At the HSE06 level, a La_Zr-Ta_Zr pair in monoclinic ZrO₂ [P2₁/c] (charge +1, spin 1/2, about C1 symmetry, nucleus: Zr with 7 O at 2.03 to 2.27 Å, 2.27 Å from the atom with the most spin) (remark: hardly checked against measurements for such a metal; a lower, rearranged state exists; the isotropic part is numerically unsure by about 3 MHz; the isotropic part lacks core polarization) shows a ⁹¹Zr Fermi contact term A_iso of 5.23 MHz.

According to binary-encounter-Bethe (BEB) theory on G0W0 levels//ωB97X-D3(BJ), gaseous AsHMe (name: hydrido(methyl)arsenic) (remark: not checked against measurements) has a total ionisation cross section σ_ion for 70 eV electrons of 7.96 Å², a total ionisation cross section σ_ion for 100 eV electrons of 7.41 Å², a total ionisation cross section σ_ion for 200 eV electrons of 5.52 Å², a total ionisation cross section σ_ion for 500 eV electrons of 3.08 Å² and a total ionisation cross section σ_ion for 1000 eV electrons of 1.83 Å².